Within r²SCAN, In21Pd10Sm4 in C2/m is found to have a nearest-neighbour bond length d(Pd–In) of 2.66 angstrom and a nearest-neighbour bond length d(Sm–In) of 3.18 angstrom.
AlAu4Cu2Y in R-3m was studied in r²SCAN, where its volume-specific absorption cross-section σ_abs/V of a small sphere in H₂O (400–700 nm) equals 22 μm²/μm³ and its volume-specific absorption cross-section σ_abs/V of a small sphere in H₂O (700–1350 nm) equals 2.9 μm²/μm³.